compound	space group	system	theory	remark	result
Ge3Sn	No. 225	-	LDA	-	DOS near EF (about ±0.2 eV) 0.525 states/eV per atom; Fermi-surface average of vF 12.23 10⁵ m/s
CaO6Ru2Sr	No. 121	(001)-plane biaxial strain: +3%	GGA-PBEsol	-	DOS near EF (about ±0.2 eV) 0.751 states/eV per atom; largest local magnetic moment (spin contribution) 0.001 μ_B; energy relative to the unstrained structure 4.383 meV per atom; average in-plane stress (tensile positive) 3.109 GPa; spin polarisation near the Fermi level -9.78 %
hexagonal B2Nb	-	under uniaxial strain of +1.5% in the [1-100] direction	GGA-PBEsol	-	DOS near EF (about ±0.2 eV) 0.326 states/eV per atom; Fermi-surface average of vF 8.262 10⁵ m/s; energy relative to the unstrained structure 3.433 meV per atom; uniaxial stress (+ tensile, − compressive) 7.661 GPa
CuBiNF	R3m	on the lattice of CuBiNH	WC	doubtful	DOS near EF (about ±0.2 eV) 0.197 states/eV per atom
Au7Cu3	No. 5	(100)-plane biaxial strain: +3%, cell clamped out of plane	WC	doubtful: the k-mesh, or the interpolation on it, may be too coarse	DOS near EF (about ±0.2 eV) 0.349 states/eV per atom
La2CoCuSb4	P-4m2	+1.5% biaxial strain in the (001) plane, other dimensions held	GGA-PBEsol	-	DOS near EF (about ±0.2 eV) 0.705 states/eV per atom; spin polarisation near the Fermi level -29.29 %; energy relative to the unstrained structure 6.010 meV per atom; average in-plane stress (tensile positive) 2.632 GPa
O2PbSeSn	No. 107	-	GGA-PBE	-	DOS near EF (about ±0.2 eV) 0.461 states/eV per atom
C4ErTi	No. 47	cell parameters taken from ErHfC4	r²SCAN	-	DOS near EF (about ±0.2 eV) 0.510 states/eV per atom; spin polarisation near the Fermi level -44.45 %; largest local magnetic moment (spin contribution) 2.707 μ_B
B2Os2Th	No. 70	-	r²SCAN	-	DOS near EF (about ±0.2 eV) 0.281 states/eV per atom
Si4TaTi3	No. 47	-	PBE+SOC	-	DOS near EF (about ±0.2 eV) 0.591 states/eV per atom
BaFe2S4	No. 87	under uniaxial strain of -0.5% in the [001] direction	AM05	doubtful: the average over energy may be far from the value at the Fermi level itself, and can even change the other way	DOS near EF (about ±0.2 eV) 0.676 states/eV per atom
ε-FeSi-type NiSi	-	-	GGA-PBE	-	DOS near EF (about ±0.2 eV) 0.333 states/eV per atom
Fe2Co3PdNi2	Pmm2	-	TPSS	-	DOS near EF (about ±0.2 eV) 0.723 states/eV per atom; spin polarisation near the Fermi level -57.78 %; largest local magnetic moment (spin contribution) 2.866 μ_B
O2PbSSn	No. 38	-	r²SCAN	doubtful	DOS near EF (about ±0.2 eV) 0.039 states/eV per atom
delta′-NNb	No. 194	-	GGA-PBEsol	-	DOS near EF (about ±0.2 eV) 0.208 states/eV per atom; Fermi-surface average of vF 4.528 10⁵ m/s
δ2-MoN	-	(0001)-plane biaxial strain: +1%	rSCAN	-	DOS near EF (about ±0.2 eV) 0.447 states/eV per atom; Fermi-surface average of vF 7.205 10⁵ m/s